DFT results

We ran MACE-MPA-0 (machine-learned potential) on the (110) surface of zinc-blende SiGe [F-43m] (7.9 Å film, hydrogen-capped) and found that its γ (relative to bulk and molecular H2) is 0.157 J m⁻².
We ran DFT (PBE) on a (10-10)-oriented 4H-SiC surface [P63mc, #186] (10.7 Å film, hydrogen-capped) and found that its γ (relative to bulk and molecular H2) is -0.078 J m⁻².
When a (10-10)-oriented hexagonal-diamond Ge surface (6.9 Å film, hydrogen-capped) is calculated with DFT-LDA, the γ (relative to bulk and molecular H2) is 0.166 J m⁻².
When a (11-20)-oriented trigonal GeSi2 surface [P3m1, #156] (5.8 Å film, hydrogen-capped) is calculated with DFT (PBE) (remark: doubtful: it includes the strain energy of another functional's geometry), the γ (relative to bulk and molecular H2) is 0.178 J m⁻².
When the (100) surface of SnGe [Pmma] (8.6 Å film, hydrogen-capped) is calculated with DFT-LDA (remark: doubtful: it includes the strain energy of another functional's geometry), the γ (relative to bulk and molecular H2) is 0.312 J m⁻².
We ran PET-OMat-S (machine-learned potential) on the (111) surface of diamond cubic Si [Fd-3m] (15.8 Å film, hydrogen-capped) and found that its γ (relative to bulk and molecular H2) is 0.062 J m⁻².
We ran DFT (PBEsol) on a (11-20)-oriented trigonal GeSi3 surface [P3m1, #156] (11.7 Å film, hydrogen-capped) (remark: doubtful: it includes the strain energy of another functional's geometry) and found that its γ (relative to bulk and molecular H2) is 0.217 J m⁻².
When a (110)-oriented zinc blende SnC surface (7.2 Å film, hydrogen-capped) is calculated with SevenNet-l3i5+D3(BJ) (machine-learned potential), the γ (relative to bulk and molecular H2) is 0.068 J m⁻².
When a (010)-oriented orthorhombic GeSi5 surface [Imm2, #44] (11.6 Å film, hydrogen-capped) is calculated with DFT (PBEsol), the γ (relative to bulk and molecular H2) is 0.182 J m⁻².
We ran SevenNet-l3i5 (machine-learned potential) on a (11-20)-oriented trigonal Sn3Ge2Si surface [P3m1, #156] (8.6 Å film, hydrogen-capped) and found that its γ (relative to bulk and molecular H2) is 0.496 J m⁻².
When a (11-20)-oriented trigonal SiGe3 surface [P3m1, #156] (6.0 Å film, hydrogen-capped) is calculated with PET-OMat-S (machine-learned potential), the γ (relative to bulk and molecular H2) is 0.201 J m⁻².
When the (11-20) surface of SnSiGe2 [R3m] (6.3 Å film, hydrogen-capped) is calculated with DFT (PBE), the γ (relative to bulk and molecular H2) is 0.246 J m⁻².
When the (111) surface of C [Fd-3m] (8.2 Å film, hydrogen-capped) is calculated with DFT (PBEsol), the γ (relative to bulk and molecular H2) is -0.922 J m⁻².
When a (010)-oriented orthorhombic SnGeSi4 surface [Imm2, #44] (6.0 Å film, hydrogen-capped) is calculated with PET-MAD-S 1.6 (machine-learned potential), the γ (relative to bulk and molecular H2) is 0.244 J m⁻².
We ran RPBE on the (100) surface of SnSi3 [Pmma] (5.9 Å film, hydrogen-capped) (remark: doubtful: it includes the strain energy of another functional's geometry) and found that its γ (relative to bulk and molecular H2) is 0.096 J m⁻².
When a (110)-oriented alpha-Sn surface [Fd-3m, #227] (14.1 Å film, hydrogen-capped) is calculated with WC, the γ (relative to bulk and molecular H2) is 0.397 J m⁻².
We ran PET-OMat-S (machine-learned potential) on the (001) surface of SnGeSi [C2/m] (16.0 Å film, hydrogen-capped) and found that its γ (relative to bulk and molecular H2) is 0.483 J m⁻².
We ran SevenNet-0 (machine-learned potential) on a (11-20)-oriented trigonal SiSn surface [P3m1, #156] (4.3 Å film, hydrogen-capped) and found that its γ (relative to bulk and molecular H2) is 0.118 J m⁻².
When a (11-20)-oriented trigonal Si2GeSn surface [P3m1, #156] (6.1 Å film, hydrogen-capped) is calculated with PET-MAD-S 1.6 (machine-learned potential), the γ (relative to bulk and molecular H2) is 0.285 J m⁻².
When a (10-10)-oriented trigonal SnGe3 surface [P-3m1, #164] (14.4 Å film, hydrogen-capped) is calculated with r2SCAN meta-GGA, the γ (relative to bulk and molecular H2) is 0.277 J m⁻².
When a (11-20)-oriented trigonal SnSi2Ge3 surface [P3m1, #156] (8.2 Å film, hydrogen-capped) is calculated with PET-OMAD-S (machine-learned potential), the γ (relative to bulk and molecular H2) is 0.201 J m⁻².
When a (11-20)-oriented trigonal SnGe4Si surface [P3m1, #156] (8.2 Å film, hydrogen-capped) is calculated with PW91 (remark: doubtful: it includes the strain energy of another functional's geometry), the γ (relative to bulk and molecular H2) is 0.256 J m⁻².